Calculated properties

V_O in a-InGaZnO₄, 168-atom model no. 8 by DFT-r2SCAN (remark: a learned potential made the glass; not checked against measurements; the RPA puts such levels lower in energy; corrected for the glass's own relaxation) => CTL (+2/0) depth from the CBM, most stable site at each charge -0.34 eV